Computed values

Within transition-state theory on rev-vdW-DF2//r²SCAN+rVV10, the reaction Ru(EtCp)(NC4H4) → C11H12NRu* + H* (by C-H scission; Ru(EtCp)(NC4H4) = (ethylcyclopentadienyl)(pyrrolyl)ruthenium) at a full inhibitor layer of butanethiol (bound by BuSH → C4H9S* + ½ H2; 6.1 per nm²), less one molecule per cell, on clean Cu(111) surface (surface cell area 1.48 nm², p = 10 Pa) (remark: not checked against measurements; assumes that the H is carried off; with estimated vibrations) is found to have a base-10 logarithm of the per-site net rate in s⁻¹ at 150 °C, assuming no competing reactions of -30.5, a base-10 logarithm of the per-site net rate in s⁻¹ at 250 °C, assuming no competing reactions of -24.8 and a base-10 logarithm of the per-site net rate in s⁻¹ at 350 °C, assuming no competing reactions of -20.8.
Within transition-state theory on rev-vdW-DF2//r²SCAN+rVV10, the reaction O-H* + InMe3 → O-InMe2* + CH4 (InMe3 = trimethylindium) at a full inhibitor layer of butanethiol (bound by BuSH + OH* → C4H9S* + H2O; 3.3 per nm²), less one molecule per cell, on amorphous HfO2 film surface with an areal OH density of 6.7/nm² (surface cell area 1.19 nm², p = 10 Pa) (remark: not checked against measurements; one patch of a glass that a learned potential made; with estimated vibrations) is found to have a base-10 logarithm of the per-site net rate in s⁻¹ at 150 °C, assuming no competing reactions of 0.6, a base-10 logarithm of the per-site net rate in s⁻¹ at 250 °C, assuming no competing reactions of 0.2 and a base-10 logarithm of the per-site net rate in s⁻¹ at 350 °C, assuming no competing reactions of -0.1.
The reaction O-[C3H9Si]* + Ru(EtCp)(NC4H4) → O-Ru(NC4H4)* + [C3H9Si]EtCp (Ru(EtCp)(NC4H4) = (ethylcyclopentadienyl)(pyrrolyl)ruthenium) at a full inhibitor layer of (dimethylamino)trimethylsilane (bound by SiMe3(NMe2) + H* → SiC3H9* + C2H7N; 2.8 per nm²) on amorphous SiO2 film surface with an areal OH density of 4.1/nm² (surface cell area 1.45 nm², p = 10 Pa) was studied in transition-state theory on ωB97M-V//r²SCAN+rVV10 (remark: not checked against measurements; from a constrained structure, not a true saddle; one patch of a glass that a learned potential made; the final products' energy is unknown; the slab has a lower form; with estimated vibrations), where its base-10 logarithm of the per-site net rate in s⁻¹ at 150 °C, assuming no competing reactions equals -49.9, its base-10 logarithm of the per-site net rate in s⁻¹ at 250 °C, assuming no competing reactions equals -40.7 and its base-10 logarithm of the per-site net rate in s⁻¹ at 350 °C, assuming no competing reactions equals -34.5.
Within transition-state theory on rev-vdW-DF2//r²SCAN+rVV10, the reaction [C6H6N]* + Ru(cymene)(chd) → [C6H6N]Ru(cymene)* + chd (Ru(cymene)(chd) = (1,3-cyclohexadiene)(p-cymene)ruthenium) at a full inhibitor layer of aniline (bound by aniline → C6H6N* + ½ H2; 4.5 per nm²), less one molecule per cell, on clean (100)-oriented TiN surface (surface cell area 1.78 nm², p = 10 Pa) (remark: not checked against measurements; a spectator ligand has slipped on or left its metal; an unconfirmed saddle; its electronic state is in doubt; with estimated vibrations) is found to have a base-10 logarithm of the per-site net rate in s⁻¹ at 150 °C, assuming no competing reactions of -26.4, a base-10 logarithm of the per-site net rate in s⁻¹ at 250 °C, assuming no competing reactions of -21.8 and a base-10 logarithm of the per-site net rate in s⁻¹ at 350 °C, assuming no competing reactions of -18.7.